{"compound": "amorphous InGaO_x (In/Ga = 1/2)", "system": "O atom (bonded to 2 In and 1 Ga; to 2 In and 2 Ga without the defect; 3.71 Å from the defect) at an O vacancy holding one H (charge -1; as H on metal; the missing O was bonded to 2 In and 1 Ga; nearest metals Ga at 1.5 Å, In at 2.0 Å, In at 2.4 Å, Ga at 3.0 Å and Ga at 3.4 Å)", "method": "LAK on r²SCAN geometries", "remark": "such values missed their lab check; a learned potential made the glass; metals trap two of the electrons, and in HSE06 such forms are almost never as stable as charge +1", "¹⁷O quadrupole coupling constant (C_Q) [MHz]": 4.37}